First-principles data

Formula & Space group & Functional & Spectral reflectance R(λ) at 450 nm [%] & Spectral reflectance R(λ) at 550 nm [%] & Spectral reflectance R(λ) at 633 nm [%] & Spectral reflectance R(λ) at 650 nm [%] \\
\hline
Ag₁₅AuIn₄ & P4/mmm, No. 123 & DFT-r2SCAN & 72 & 85 & 87 & 88 \\
CaAuSi & P6₃/mmc, No. 194 & DFT-r2SCAN & 57 & 48 & 56 & 58 \\
Pd₅Sn₃ & Cmmm, No. 65 & DFT-r2SCAN & 43 & 55 & 58 & 59 \\
ScCo2B2C & I4/mmm & DFT-r2SCAN & 48 & 59 & 60 & 59 \\
LaTiPO & P4/nmm, No. 129 & DFT-r2SCAN & 26 & 22 & 19 & 20 \\
HfTiPd4Al2 & P-6m2 & DFT-r2SCAN & 45 & 49 & 54 & 53 \\
Sc₆IrZn₅ & Cmmm, No. 65 & DFT-r2SCAN & 43 & 48 & 50 & 50 \\
TiMo7 & P4/mmm & DFT-r2SCAN & 57 & 59 & 63 & 63 \\
Sc₅Mg₂Pd₂Ag & P4/mbm, No. 127 & DFT-r2SCAN & 51 & 54 & 56 & 56 \\
MnCoNiGe & F-43m, No. 216 & DFT-r2SCAN & 38 & 49 & 47 & 45 \\
Y₃Ag₃Ga₈ & Immm, No. 71 & DFT-r2SCAN & 59 & 59 & 61 & 61 \\
BeZrTe & Cmmm & r²SCAN+rVV10 & 35 & 37 & 37 & 36 \\
Y2ZrPt9 & P4/mmm & DFT-r2SCAN & 63 & 61 & 56 & 56 \\
Pd₃Zn & I4/mmm, No. 139 & DFT-r2SCAN & 59 & 62 & 63 & 63 \\
Heusler YAu₂In & Fm-3m, No. 225 & DFT-r2SCAN & 51 & 76 & 80 & 81 \\
Er₅Tl₃ & P6₃/mcm, No. 193 & DFT-r2SCAN & 45 & 56 & 51 & 51 \\
BaIrAl₂ & Cmcm, No. 63 & DFT-r2SCAN & 41 & 45 & 50 & 53 \\
Hf2PdSb3 & P-4m2 & DFT-r2SCAN & 42 & 46 & 55 & 57 \\
VNiRuRh & Pmmm & DFT-r2SCAN & 70 & 72 & 73 & 73 \\
ScNbRu₂ & Fm-3m, No. 225 & DFT-r2SCAN & 56 & 55 & 56 & 56 \\
Nb3Cu3C & Fd-3m & DFT-r2SCAN & 52 & 55 & 54 & 53 \\
Mg3Ag4Zn & I4/mmm & DFT-r2SCAN & 76 & 60 & 59 & 62 \\
SrPd₂Al₂ & I4/mmm, No. 139 & DFT-r2SCAN & 62 & 80 & 83 & 84 \\
Pd₁₄AgSb & P4/mmm, No. 123 & DFT-r2SCAN & 61 & 65 & 67 & 68 \\
Hf₈C₃N₃S₂ & P-3m1, No. 164 & DFT-r2SCAN & 47 & 59 & 63 & 64 \\
Y2NiCu & P21/m & DFT-r2SCAN & 53 & 56 & 57 & 56 \\
RhAl₆Si₂ & P-62m, No. 189 & DFT-r2SCAN & 70 & 65 & 63 & 62 \\
HfRuPdGa & I-4m2, No. 119 & DFT-r2SCAN & 46 & 48 & 49 & 51 \\
LaWMoSi₂C & Pmmm, No. 47 & DFT-r2SCAN & 45 & 52 & 55 & 55 \\
Pd₂Au₂Sn & Imma, No. 74 & DFT-r2SCAN & 49 & 55 & 59 & 60 \\
Nb₂Ir₉Cu & P4/mmm, No. 123 & DFT-r2SCAN & 66 & 61 & 62 & 62 \\
Zr₂Pd₄ZnAl & P-3m1, No. 164 & DFT-r2SCAN & 46 & 42 & 34 & 35 \\